Computed values

At the ωB97X-D3(BJ) level, the transition state of the gas-phase protolysis Co(CH2CHCH2)(CO)3 + (CH3)3CNH2 → Co((CH3)3CNH)(CO)3 + CH3CHCH2 (triplet path) shows an unsigned imaginary frequency ν_i of 1552 1/cm, a net charge of the first reactant fragment from Hirshfeld population analysis of -0.01 e and a spin density summed over the first reactant's atoms of 1.90.
According to ωB97X-D3(BJ), the transition state of the gas-phase ligand exchange Ni(EtCp)2 + Al(CH3)3 → Ni(EtCp)(CH3) + Al(EtCp)(CH3)2 (triplet path, step 1 of 2) has an unsigned imaginary frequency ν_i of 101 1/cm, a net charge of the first reactant fragment from Hirshfeld population analysis of 0.23 e and a spin density summed over the first reactant's atoms of 1.98.
According to ωB97X-D3(BJ), the transition state of the gas-phase ligand exchange Ti(N(CH3)2)3Cp + Al(CH3)3 → Ti(N(CH3)2)2(CH3)Cp + Al(N(CH3)2)(CH3)2 (singlet path) has an unsigned imaginary frequency ν_i of 41 1/cm and a net charge of the first reactant fragment from Hirshfeld population analysis of 0.18 e.
According to ωB97X-D3(BJ), the transition state of the gas-phase protolysis TaCp(CO)4 + N2H4 → Ta(NH2NH)(CO)4 + CpH (on the singlet surface) has an unsigned imaginary frequency ν_i of 1088 1/cm and a net charge of the first reactant fragment from Hirshfeld population analysis of -0.16 e.